Er5Si3 on Si(111), with segregated Pd was studied in r2SCAN with HSE06 band edges (remark: this method failed its lab check; 4f levels left out), where its Schottky barrier to the conduction band equals 0.28 eV and its Schottky barrier to the valence band equals 0.84 eV.
lanthanum oxyfluoride (001) [P4/nmm] deposited on palladium (100) [Fm3̄m] was studied in r2SCAN+rVV10 (remark: this method missed its lab check), where its static relative permittivity of the film normal to the interface equals 10.7.